- Nb6RhAl (space group Pm-3): r2SCAN energy of formation -0.29 eV/atom
- Ca₂Au₃In (space group Imm2): r2SCAN energy of formation -0.68 eV/atom
- Fe2Pd6Zn (space group Fmmm): r2SCAN energy of formation -0.25 eV/atom
- BaMg6In6 (space group Immm): r2SCAN energy of formation -0.24 eV/atom
- ScO (space group Fm-3m): r2SCAN energy of formation -3.12 eV/atom
- Rb₅VO₄F₂ (space group Amm2): r2SCAN energy of formation -2.48 eV/atom
- CsTcH2Br8 (space group P-1): r²SCAN+rVV10 energy of formation -0.66 eV/atom
- Hg₂In₂Cl₃ (space group P1̄): r²SCAN+rVV10 energy of formation -0.75 eV/atom
- LiGeF3 (space group R-3): r²SCAN+rVV10 energy of formation -2.64 eV/atom
- Ca₂AuZn₄Ga₃ (space group P4̄m2): r2SCAN energy of formation -0.41 eV/atom
- Ta₄NbV (space group C2/m): r2SCAN energy of formation 0.01 eV/atom
- La₂RhIn₈ (space group P4/mmm): r2SCAN energy of formation -0.59 eV/atom
- CsK2UF8 (space group I4/mmm): r²SCAN+U energy of formation -3.47 eV/atom
- Y₃CSe (space group C2/c): r2SCAN energy of formation -1.07 eV/atom
- GaSnBr3 (space group R3c): r²SCAN+rVV10 energy of formation -0.65 eV/atom
- NaAuBr₄·2H₂O (space group Pnma): r²SCAN+rVV10 energy of formation -0.91 eV/atom
- LaPtAlGe (space group Cmcm): r2SCAN energy of formation -1.13 eV/atom
- tetragonal CsPb2Br5 (space group I4/mcm): r²SCAN+rVV10 energy of formation -1.34 eV/atom
- BiGaAl₂O₆ (space group C2/c): r2SCAN energy of formation -2.41 eV/atom
- Sb₃SBr₇ (space group Cm): r²SCAN+rVV10 energy of formation -0.59 eV/atom
- La₂Cu₃Ga (space group Imm2): r2SCAN energy of formation -0.31 eV/atom
- RuPtCuSi (space group F4̄3m): r2SCAN energy of formation -0.38 eV/atom
- FeP₅O₁₅ (space group P2₁/m): r²SCAN+U+rVV10 energy of formation -2.02 eV/atom
- Ba2PtAg2 (space group C2/m): r2SCAN energy of formation -0.47 eV/atom
- PoAt2Br6 (space group C2/c): r²SCAN+rVV10 energy of formation -0.30 eV/atom
- C13H9ClO2 (space group P-1): r²SCAN+rVV10 energy of formation -0.15 eV/atom
- Ag₂SiSe₃ (space group Cmc2₁): r²SCAN+rVV10 energy of formation -0.29 eV/atom
- Ca₃Pd₂Cu₇ (space group R3̄m): r2SCAN energy of formation -0.24 eV/atom
- Sm₄Si₂O₇S₃ (space group I4₁/amd): r2SCAN energy of formation -3.18 eV/atom
- orthorhombic nickel arsenate: r²SCAN+U energy of formation -1.42 eV/atom; vs experiment: Ni3(AsO4)2 (phase not stated): formation enthalpy = -1849.3 kJ/mol (298.15 K)
- K2InAsCl6 (space group R3): r²SCAN+rVV10 energy of formation -1.44 eV/atom
- Co₄Ga₃Ge (space group R3): r2SCAN energy of formation -0.12 eV/atom